Q: What does PBEsol+D3 give for the (010) surface of LiCaN (Pnma) (7.3 Å film) (remark: doubtful: it includes the strain energy of another functional's geometry)?
A: The surface formation energy is 1.31 J/m2.

Task: estimate the MACE-MPA-0 (machine-learned potential) result for IGZO (R3m, rhombohedral).
Answer: average volume per atom 12.2 Å³/atom

Task: estimate the DFT-PBEsol result for a (001) slab of Ti2VN3 (I4/mmm, tetragonal) (18.8 Å slab).
Answer: surface formation energy 1.19 J/m2

Task: estimate the DFT (LDA) result for the (11-20) surface of Al4N3P (P3m1) (6.5 Å film).
Answer: IP 5.00 eV